DFT results

Crystal	Symmetry	Functional	Result
Na2PbMnBr8	#10	r2SCAN+U+rVV10	nearest neighbours (Mn–Br) 2.45 Å; nearest neighbours (Pb–Br) 2.82 Å; nearest neighbours (Na–Br) 2.89 Å
Sr6CuGa	#38	r²SCAN	net moment 0.1 μB/atom